DFT results

According to HSEsol, a neutral Sn vacancy (site 1 of 3) in AuCu4Sn3 in Pmm2 (32-atom cell) has a density of states within about 0.4 eV of the Fermi level of 0.352 states/eV per atom. According to r²SCAN+rVV10, GaNi₃Ca₂Si₄ in #21 has a density of states within about 0.4 eV of the Fermi level of 0.380 states/eV per atom. According to HISS, a neutral arsenic vacancy (4-fold site) in Zn₂Cu₂Sr₃As₄ in #164 (33-atom cell) has a density of states within about 0.4 eV of the Fermi level of 0.116 states/eV per atom. According to DFT-HSE06, Al₁₂Mn in #204 has a density of states within about 0.4 eV of the Fermi level of 0.234 states/eV per atom.